{"compound": "La3Hf", "space_group": "#139", "method": "r2SCAN meta-GGA", "interband contribution to ε2 at 3 eV": 10, "interband contribution to ε2 at 5 eV": 4.2}
{"compound": "SrMgAl", "space_group": "#62", "method": "r2SCAN meta-GGA", "interband contribution to ε2 at 0.5 eV": 44, "interband contribution to ε2 at 0.75 eV": 36, "interband contribution to ε2 at 1 eV": 28, "interband contribution to ε2 at 1.25 eV": 21, "interband contribution to ε2 at 1.5 eV": 31, "interband contribution to ε2 at 2 eV": 16}
{"compound": "PdCu2Au9", "space_group": "#123", "method": "r2SCAN meta-GGA", "interband contribution to ε2 at 0.5 eV": 42, "interband contribution to ε2 at 0.75 eV": 15, "interband contribution to ε2 at 1 eV": 7.0, "interband contribution to ε2 at 1.25 eV": 5.2, "interband contribution to ε2 at 1.5 eV": 6.2, "interband contribution to ε2 at 2 eV": 8.0}
{"compound": "La2Zn3Ga4Sn", "space_group": "#115", "method": "r2SCAN meta-GGA", "interband contribution to ε2 at 0.5 eV": 95, "interband contribution to ε2 at 0.75 eV": 56, "interband contribution to ε2 at 1 eV": 45, "interband contribution to ε2 at 1.25 eV": 40, "interband contribution to ε2 at 1.5 eV": 32, "interband contribution to ε2 at 2 eV": 27}
{"compound": "Ti5Fe6Al", "space_group": "#71", "method": "r2SCAN meta-GGA", "interband contribution to ε2 at 3 eV": 30, "interband contribution to ε2 at 5 eV": 9.7}
{"compound": "Sr2SnN2", "space_group": "#64", "method": "r2SCAN meta-GGA", "interband contribution to ε2 at 3 eV": 6.7, "interband contribution to ε2 at 5 eV": 6.2}
{"compound": "CoPt4", "space_group": "#139", "method": "r2SCAN meta-GGA", "interband contribution to ε2 at 0.5 eV": 112, "interband contribution to ε2 at 0.75 eV": 72, "interband contribution to ε2 at 1 eV": 48, "interband contribution to ε2 at 1.25 eV": 39, "interband contribution to ε2 at 1.5 eV": 31, "interband contribution to ε2 at 2 eV": 23}
{"compound": "Sc3GaC", "space_group": "#221", "method": "r2SCAN meta-GGA", "interband contribution to ε2 at 3 eV": 16, "interband contribution to ε2 at 5 eV": 11}